We ran r2SCAN on the ScSn₃(110) surface (Cmcm, orthorhombic) (terminated by Sn over Sn, Sn and Sc) and found that its specific surface energy is 0.85 J m-2.
When KNdS₂ (R3̄m, rhombohedral) is calculated with r2SCAN+rVV10 with HSE06 band edges, the p-type doping limit above the VBM is 0.60 eV and the n-type doping limit (E_CBM − EF) is -0.45 eV.
We ran HSE06 on P on Si's site next to Si on N's site in beta-Si3N4 (P63/m) (remark: some electrons of P_Si–Si_N(-4) may be the host's own; P_Si–Si_N(-4) may not be converged; P_Si–Si_N can rearrange into a lower defect; the host may rearrange around P_Si–Si_N(-4); some electrons of P_Si(-3) may be the host's own) and found that its binding energy for n-type limit, EF = Ec (positive if bound) is 2.69 eV.
When Cu on the Ga site in Cu₂GaAlTe₄ (I4̄, tetragonal) is calculated with r2SCAN+rVV10 with HSE06 band edges (remark: further charges may be stable), the unpaired electron count at charge 0 is 0.00, the unpaired electron count at charge -1 is 1 and the unpaired electron count at charge -2 is 0.00.